DFT results

rutile germanium dioxide, Ge vacancy, charge -3, spin 1/2, about C1 symmetry, nucleus: Ge with 6 O at 1.76 to 1.98 Å, 4.33 Å from the atom with the most spin
functional: HSE06
remark: the isotropic part lacks core polarization
principal HFCC A(⁷³Ge), smallest in magnitude: 1.18 MHz
⁷³Ge hyperfine principal value A<sub>2</sub> (ordered by magnitude): 1.19 MHz
⁷³Ge A-tensor eigenvalue of largest magnitude: 1.21 MHz

gas-phase reaction SiH3(NHEt) → SiH3(NH2) + C2H4
functional: ωB97M-V//PBE0-D3(BJ)
remark: not checked against measurements
one-step enthalpy of the transition state relative to the reactants at 298 K: 295.8 kJ mol⁻¹
ΔG‡ (298 K, 1 bar), one step: 297 kJ mol⁻¹
ΔG‡ (500 K, 1 bar), one step: 298 kJ mol⁻¹
ΔG‡ (700 K, 1 bar), one step: 298 kJ mol⁻¹

cubic Ir (iridium) (space group Fm-3m), H interstitial at the (111) intrinsic stacking fault
functional: RPBE on r2SCAN geometries
remark: not checked against measurements
defect–fault interaction energy at the energetically preferred fault site, negative if attractive: -0.001 eV

the gas-phase ion-pair formation e⁻ + SiH2ClI → SiHClI⁺ + H⁻ + e⁻
functional: r2SCAN-D4//ωB97X-D3(BJ)
remark: not checked against measurements
0 K thermochemical threshold energy: 10.57 eV

HfO<sub>2</sub> in non-crystalline form, reaction Hf-O + HBr → Hf-Br + H-O of one molecule with one Hf-O bond, for a single typical 2.21 Å bond, target Hf 6-fold coordinated by O, leaving O 4-fold by Hf at 92°, 97° and 121° to the bond
functional: r2SCAN+rVV10
remark: this method missed its lab check on reaction energies; a learned potential made the glass; other bonds change too; the search is unsure in glasses with a metal; the molecule falls apart with no barrier; includes a lasting rearrangement of the glass
G(products) − G(reactants) at 25 °C with each gas at 1 bar: 2.13 eV
G(products) − G(reactants) at 400 °C with each gas at 1 bar: 2.75 eV
G(products) − G(reactants) at 900 °C with each gas at 1 bar: 3.56 eV

otherwise clean GaAs(001)-c(4×4)α, reaction H2(g) + CH3* → H* + CH4(g) (exchange with a surface group; the molecule's H atom bonds to the surface group's C atom, and the rest of the molecule stays on the surface) at a surface Ga atom, a neighbouring As bears H, the dimer is the middle one of its block, 1.28 nm² cell
functional: r2SCAN+rVV10
remark: not checked against measurements
activation barrier relative to the adsorbed state: 1.84 eV
ΔE‡ measured from the infinitely separated reactants: 1.80 eV
E<sub>a</sub>,rev (from adsorbed products): 2.27 eV

single Hf_Mo defect on a site 2.3 Å under the stepped (321) surface of Mo
functional: rev-vdW-DF2
remark: this method missed its lab check on pure metals
Hf-for-Mo substitution energy vs. solid hafnium and molybdenum: -0.45 eV
segregation energy relative to the equivalent site 4.0 Å below the surface (negative if this site is favored): 0.00 eV

InAs (indium arsenide), Li at the In position, charge state -2, free-carrier scattering neglected, defect concentration 1 × 10²⁰ cm⁻³
functional: HSE06 (partly with r2SCAN force constants) + T-matrix and Boltzmann transport
remark: the same calculation in r2SCAN missed its lab check on dopants that give free carriers; the defect's scattering is probably a little low; the change in the bonds probably reaches beyond the atoms calculated
average phonon-defect relaxation rate 1/τ at 0.5 THz, force-constant change only: 0.15 ns⁻¹
average phonon-defect relaxation rate 1/τ at 1 THz, force-constant change only: 5.7 ns⁻¹
average phonon-defect relaxation rate 1/τ at 1.5 THz, force-constant change only: 56 ns⁻¹
average phonon-defect relaxation rate 1/τ at 2 THz, force-constant change only: 42 ns⁻¹

He–As pair (neutral atoms, isolated), pair energy minus the sum of the isolated-atom energies, lowest state found
functional: scalar-relativistic ωB97M-V
remark: not checked against measurements
interatomic potential at 2.2 Å: 0.544 eV
interatomic potential at 2.4 Å: 0.294 eV
interatomic potential at 2.6 Å: 0.157 eV
interatomic potential at 2.8 Å: 0.083 eV
interatomic potential at 3 Å: 0.043 eV

cubic Ru (ruthenium) (space group Fm-3m), Ag_Ru at the ISF on the (111) plane
functional: r2SCAN (VASP)
relaxation volume at a bulk-like site far from the fault plane: 3.5 Å^3

amorphous mixed oxide of indium, gallium and zinc in the atomic proportions 5:1:6, O atom (neighbours Zn at 1.90 Å (which has 4 O), Zn at 1.96 Å (4 O), Zn at 1.98 Å (5 O), Zn at 2.03 Å (4 O)), non-defective cell, melt-quench realization 2, spectrum broadened by 1 eV, photon energies calibrated using the experimental ZnO peak
functional: r2SCAN with half a core hole
remark: not checked against measurements; a learned potential made the glass
σ<sub>peak</sub> (O K-edge absorption, 1st of 3 peaks): 1.12 Mb
peak absorption cross section at the oxygen K edge (2nd peak out of 3): 1.15 Mb
oxygen K-edge X-ray absorption cross section at peak 3 of 3: 0.62 Mb

SiH<sub>2</sub>(OH)-OSiH<sub>3</sub> in water, unreacted, with the bond to be attacked shown as a dash
functional: B3LYP-D4/C-PCM
silicon–oxygen separation along the bond to the leaving group: 1.636 Å

orthorhombic HfAl (space group Cmcm), interstitial Al
functional: r2SCAN
remark: not checked against measurements
saddle-point volume minus initial-state volume for a jump along b: 3.2 Å^3
ν<sub>0</sub> (Vineyard), b-axis hop: 18 THz
unstable-mode frequency (magnitude) at the saddle point for diffusion along the b axis: 3.7 THz

gas-phase dissociative ionization e⁻ + SiEt(OMe) → Si(OMe)⁺ + C2H5 + 2 e⁻
functional: ωB97M-V//ωB97X-D3(BJ)
remark: not checked against measurements
0 K thermochemical threshold energy: 9.03 eV

PF<sub>2</sub>/Rh(211) adsorption system
functional: rev-vdW-DF2
remark: this method missed its lab check
energy of formation from HF(g), PH<sub>3</sub>(g) and H<sub>2</sub>(g): -2.96 eV

an adatom of C on free-standing monolayer 1T-SnS2
functional: r2SCAN+rVV10+SOC
remark: the same atoms are lower as another defect; such values missed their lab check
charge-state transition level (2+/1+) referenced to the VBM: 0.24 eV
charge-state transition level (2+/1+) under the CBM: 1.72 eV
CTL (+2/+1) w.r.t. vacuum: -6.87 eV
charge-state transition level (1+/0) referenced to the VBM: 1.07 eV
charge-state transition level (1+/0) under the CBM: 0.88 eV
CTL (+1/0) w.r.t. vacuum: -6.04 eV

Cu5 supported on Si(100)-2×1 saturated with OH and H (one of each per dimer, all OH on the same side of the row), lowest-lying isomer found, unreacted with the support
functional: rev-vdW-DF2
remark: the same calculation in r2SCAN+rVV10 missed its lab check; an atom lies within the surface; includes the cost of raising sunken adatoms to the surface; rests on an intact structure that is metastable against reacting with the surface
cluster binding energy per atom vs. separated adatoms on the surface (positive = bound): 0.63 eV

in-plane S divacancy in free-standing monolayer GaS
functional: HSE06
remark: not checked against measurements
E<sub>f</sub> (q = 0) vs. α-S: 5.96 eV
E<sub>f</sub> (q = 0, Ga-rich): 2.86 eV
E<sub>f</sub> (q = 0, S-rich): 5.96 eV

amorphous In-Zn-O with In:Zn = 1:1, In atom (bonded to 4 O and 1 H; to 5 O without the defect; 2.22 Å from the defect) at an O vacancy holding two H (charge 0; as two H on metals; the missing O was bonded to 4 In; nearest metals In at 2.1 Å, In at 2.2 Å, In at 2.2 Å, In at 2.3 Å and Zn at 3.5 Å)
functional: r2SCAN
remark: such values missed their lab check, which had only other elements; a learned potential made the glass
nuclear quadrupole interaction constant C_Q(¹¹⁵In): -167 MHz
electric field gradient asymmetry parameter: 0.59

sinoite (disilicon dinitride oxide), pair made of an O antisite on the N site and the Si vacancy, charge -2, spin 1/2, about C1 symmetry, nucleus: Si with 1 O at 1.63 Å and 3 N at 1.66 to 1.73 Å, 1.66 Å from the atom with the most spin
functional: DD-PBE0 on HSE06 geometries
remark: the isotropic part lacks core polarization
²⁹Si isotropic hyperfine coupling constant: 27.8 MHz
anisotropic ²⁹Si hyperfine constant b (A∥ = a + 2b): -1.92 MHz

amorphous In-Zn-O with In:Zn = 2:1, Zn atom (bonded to 4 O at 1.98 to 2.05 Å), defect-free, melt-quenched sample 2
functional: r2SCAN
remark: such values missed their lab check; a learned potential made the glass
⁶⁷Zn quadrupolar coupling constant C_Q: -15.0 MHz
electric field gradient asymmetry parameter: 0.69

Al(CH3)3 adsorbed on the bare GaSb(110) surface, non-dissociative adsorption, θ = 0.63 nm⁻²
functional: r2SCAN+rVV10
shortest bond from adsorbate Al to surface Sb: 2.75 Å
shortest bond from adsorbate C to surface Ga: 2.09 Å
largest change in Al-C bond length on adsorption: 0.334 Å

V_O near the a-HfO<sub>2</sub>/a-InGaZn<sub>4</sub>O<sub>7</sub> interface, 1.0 Å into the amorphous HfO2 from interface 1, total charge +1, reaction: H in the O vacancy → the vacancy + H on a nearby anion
functional: r2SCAN + harmonic transition-state theory
remark: one path at one site in one model; only H's modes are counted; no tunnelling; not checked against measurements
k<sub>f</sub>,H/k<sub>f</sub>,D at 125 °C: 2.0
k<sub>f</sub>,H/k<sub>f</sub>,D at 400 °C: 1.7

SiO<sub>2</sub> film on the Si(110) substrate in model 2, mean line of the regular Si atoms inside the amorphous SiO2 in a stack
functional: HSE06 ΔSCF
remark: one small model of the interface; includes this model's interface dipole
Si 2p BE (vs. Si VBM, calibrated to one measured line): 103.14 eV